* PbCl2-type thorium(IV) sulfide: r2SCAN+rVV10 density 7.33 g cm⁻³, decomposition energy (negative if stable) -129 meV per atom, crystal binding energy relative to isolated atoms 6.50 eV atom⁻¹ [experiment: density = 7.234 g/cm³ (C23), cohesive energy = 6.15 eV per atom (heats of formation)]
* cubic sodium selenoantimonate: DFT-r2SCAN electronic contribution to the dielectric constant from r2SCAN 5.45
* Bi₅MgLa₃ [P6₃/mcm, hexagonal]: r2SCAN+rVV10 density 9.06 g cm⁻³, decomposition energy (negative if stable) 44 meV per atom, crystal binding energy relative to isolated atoms 3.92 eV atom⁻¹, DOS at the Fermi level 0.58 per eV per atom
* Bi2TeSeS [R3m]: r2SCAN+rVV10 density 7.31 g cm⁻³, decomposition energy (negative if stable) 24 meV per atom, crystal binding energy relative to isolated atoms 3.05 eV atom⁻¹
* RbCsCl₂ [P4/mmm, tetragonal]: r2SCAN+rVV10 volume 32 Å³ per atom
* Sn₂Cs₂S₃ [I2₁3, cubic]: r2SCAN+rVV10 electron band mass 0.67 m₀
* Ti₂HfS₆ [C2/m, monoclinic]: DFT-r2SCAN volume 21 Å³ per atom
* SnCuBiPb₃Te₆ [P6₃, hexagonal]: DFT-r2SCAN density 7.11 g cm⁻³, decomposition energy (negative if stable) 81 meV per atom, crystal binding energy relative to isolated atoms 2.91 eV atom⁻¹
* PbV2O6 [P-3]: DFT-r2SCAN electron band mass 1.48 m₀
* Tl₃BH₄Br₂ [Cmcm, orthorhombic]: G0W0 with spin-orbit coupling calculated band gap 3.9 eV
* ZrTeI [P3m1, trigonal]: vdW-DF3-opt2 enthalpy of formation -0.9 eV atom⁻¹
* Mg4HgO5 [R-3m]: DFT-HSE06 calculated smallest direct band-gap energy Eg,dir 3.21 eV
* Al₃Pt₂Ti [Pn-3m, cubic]: r2SCAN, for the best-conducting or the mean polarisation (remark: above a zero of ε1 at 1.57 eV that is too damped to count) first plasmon energy Ep (best-conducting or mean polarisation) 15.88 eV
* Ni₂BaSb₂ [I4/mmm, tetragonal]: DFT-PBEsol calculated band gap 0.0 eV
* Ba5Rh6Sb6 [Im-3m]: a learned potential, at 300 K with vibrations, on a structure that the potential relaxed and DFT didn't V(300 K) from an ML potential including phonons 25.33 Å³ per atom
* Li4PdCd3 [I4/mmm]: DFT-r2SCAN density 5.99 g cm⁻³, decomposition energy (negative if stable) 38 meV per atom, crystal binding energy relative to isolated atoms 1.99 eV atom⁻¹, DOS at the Fermi level 0.34 per eV per atom